Computed values

r2SCAN+rVV10 run on LaBiO2Te in Cmcm finished: mass density = 8.02 g/cm3, decomposition energy (negative if stable) = 20 meV/atom, atomization energy per atom = 5.17 eV atom⁻¹
r2SCAN+rVV10 run on HfGeS in P4/nmm finished: mass density = 9.11 g/cm3, decomposition energy (negative if stable) = -63 meV/atom, atomization energy per atom = 5.84 eV atom⁻¹, electronic density of states at the Fermi level N(E_F) = 0.13 per eV per atom; vs experimental value: density 9.09 g/cm³ (tetragonal, X-ray density)